{"compound": "WO3", "space_group": "P21/c", "system": "interstitial Au", "method": "DFT-r2SCAN", "remark": "a lower state may be missing; the spin is unsure; this charge state isn't settled", "on-site magnetic moment of Au in the +4 charge state, integrated over the PAW sphere [μ_B]": 0.33}